First-principles data

FeSi-type CoSi by PBEsol → volume 10.6 Å³/atom
α-LiFeO2-type LiInO$_{2}$, biaxially strained by +3% in the (001) plane, cell otherwise fixed by r²SCAN+rVV10 (remark: doubtful) → hole mass (harmonic mean over directions) 1.466 m_e